Calculated properties

We ran transition-state theory on rev-vdW-DF2//r²SCAN+rVV10 on the reaction O-H* + RuCpEt(CO)2 → O-Ru(C5H5)(CO)2* + C2H6 (RuCpEt(CO)2 = dicarbonyl(cyclopentadienyl)(ethyl)ruthenium) on TiN(111) covered by a complete O layer continuing the N sublattice, with H on one third of the O atoms (0.93 nm² supercell, gas pressure 10 Pa) (remark: this method missed its lab check on sticking probabilities; with estimated vibrations) and found that its decadic logarithm of the rate coefficient in s⁻¹ for reaction out of the adsorbed state at 250 °C is -12.5.
We ran DFT (PBEsol) on ZrO2:Ge (polar orthorhombic, Pca2_1) with Ge on 3.12% of cation sites and 1.56% of O sites vacant, the vacancies uncompensated (no applied stress, random alloy modelled by one Zr31GeO63 SQS, single-domain, axis convention: 1 the longest axis, 3 parallel to P on the fluorite-referenced branch) (remark: not checked against measurements) and found that its stiffness matrix element C11 is 345 GPa, its stiffness matrix element C22 is 348 GPa, its stiffness matrix element C33 is 341 GPa, its stiffness matrix element C23 is 114 GPa, its stiffness matrix element C13 is 102 GPa and its stiffness matrix element C12 is 133 GPa.
When a Zn atom (bonded to 4 O at 1.95 to 2.01 Å) in In-Ga-Zn oxide (amorphous, 4:2:3 metal atomic ratio) (undefected host, quenched structure no. 1) is calculated with HSE06 on r²SCAN geometries (remark: such values missed their lab check; a learned potential made the glass), the ⁶⁷Zn quadrupole coupling constant (C_Q) is 9.9 MHz.
We ran DD-r²SCAN on the point defect N_{Si} in beta-Si3N4 (charge-state-specific ground-state geometry) (remark: not checked against measurements) and found that its V_rel (q = +1, E_F = VBM) is -11.1 Å^3, its relaxation volume (charge state +1, electron reservoir at the CBM) is -8.8 Å^3, its dΔE_f/dε for (001) in-plane biaxial strain (positive in tension), q = +1, ε_F = 0 at the VBM is 281 meV/%, its strain derivative of the defect formation energy for uniaxial stress along [100] (tensile strain positive), charge state +1, E_F at the VBM, minimum over defect orientations is 59 meV/% and its formation energy change per unit tensile strain under [100] uniaxial stress, highest value over orientations, q = +1, E_F at the valence band maximum is 99 meV/%.
When interstitial hydrogen near the interface between amorphous HfO2 and the underlying amorphous Al2O3 (within amorphous Al2O3, 1.4 Å off interface 2, attached to 1 O in charge state q = +1, to 2 Hf in charge state q = -1) is calculated with TASK (remark: one site in one model; shallow levels aren't counted; its depth differs with its charge), the equilibrium charge state for E_F = E_VBM of a-HfO2 is 1 e and the q(E_F = E_CBM), a-HfO2 is -1 e.
When an O atom (bonded to 2 In and 2 Zn; 3.40 Å from the defect) at interstitial H (charge -1; as a hydroxyl; nearest metals In at 2.7 Å, In at 2.7 Å, In at 2.9 Å, In at 3.1 Å and Zn at 3.1 Å) in amorphous In-Zn oxide (In:Zn = 1:1) is calculated with LAK on r²SCAN geometries (remark: such values missed their lab check; a learned potential made the glass; it may ionize in a larger cell; metals trap two of the electrons, and in HSE06 such forms are almost never as stable as charge +1; includes a lasting rearrangement of the glass), the ¹⁷O QCC (C_Q) is -2.16 MHz.
We ran binary-encounter-Bethe (BEB) theory on Hartree-Fock orbitals with an ωB97M-V threshold on gaseous HfCp2F2 (name: bis(cyclopentadienyl)difluorohafnium) (remark: not checked against measurements; Hartree-Fock's electronic state may differ from DFT's) and found that its 10 eV total electron ionisation (EI) cross-section is 0.352 Å², its 12 eV total electron ionisation (EI) cross-section is 1.56 Å², its 15 eV total electron ionisation (EI) cross-section is 3.29 Å², its 20 eV total electron ionisation (EI) cross-section is 8.02 Å², its 30 eV total electron ionisation (EI) cross-section is 16.0 Å² and its 50 eV total electron ionisation (EI) cross-section is 23.2 Å².
We ran r²SCAN ΔSCF on Mg_{Ga}-V_{N} in wurtzite GaN (P63mc) (charge 0, atom: N with 3 Ga at 1.91 to 1.93 Å and 1 Mg at 2.00 Å, 2.0 Å from the defect) (remark: such values missed their lab check) and found that its ΔBE(N 1s) vs. defect-free bulk is -0.60 eV, its initial-state component of the nitrogen 1s XPS chemical shift, referenced to the defect-free host is -0.69 eV and its final-state contribution to the N 1s core-level shift relative to the perfect crystal is 0.09 eV.